Calculated properties

Compound; Symmetry; System; Theory; Remark; Result
Ti₅In₂Sn; I4/mmm; (100) slab, 10.3 Å thin film; LDA; -; near-Fermi-level density of states (DOS, window half-width ≈ 0.2 eV) 1.203 states/eV per atom
Zr₄NiPd₃Bi₄; Fmm2; -; rev-vdW-DF2; -; E_form -0.4 eV/atom
NiGaF₆; R3̄; -; HSE06; -; calculated band gap 1.9 eV
In₄PAsSb₂; I4̄2m; Mg_{In}, 1 of 16 replaced; MACE-MPA-0 (machine-learned potential); -; substitutional energy -0.5 eV
RbZnInAs₂; C2/m; (100) slab, 6.7 Å thin film; r²SCAN; -; electron affinity 3.0 eV
BaIrO₄; C2/c; -; optPBE-vdW; -; magnetization M 0.2 μB per atom
CoPtNi2Al4; I4/mmm; neutral Co-on-Pt antisite, 32-atom cell; r²SCAN; -; "average outward displacement of the defect's nearest neighbors -0.064 Å; largest host-atom relaxation distance 0.065 Å"
Ti3FeAl3Si2; P31m; neutral Fe-on-Ti antisite, 27-atom cell, from the pure elements; HSE06; doubtful: it includes the strain energy of another functional's geometry; defect formation enthalpy ΔHf 0.7 eV
La₂GeI₂; R3̄m; atomically thin sheet, layer count 1; rVV10; doubtful; reciprocal of the direction-averaged inverse hole effective mass 0.318 m0
Sc₄Ru₃Si; P4/mmm; (110) slab, 9.1 Å thin film; HSE06; doubtful: it includes the strain energy of another functional's geometry; E_surf 2.0 J m-2
TiV₂C₂; Immm; -; LAK; -; near-Fermi-level density of states (DOS, window half-width ≈ 0.4 eV) 0.425 states/eV per atom
MnCu₂Ge; Cmcm; -; SevenNet-0 (machine-learned potential); -; E_form 0.0 eV/atom